Calculated properties

When a S_{C} center (site 2 of 2) in Zr5C3Sn2 (C2/m) (substituted fraction x = 1/9) is calculated with LDA, the density of states within about 0.4 eV of the Fermi level is 0.380 states/eV per atom.

When HfPtNiZn (I-4m2) is calculated with HSE, the density of states within about 0.4 eV of the Fermi level is 0.299 states/eV per atom.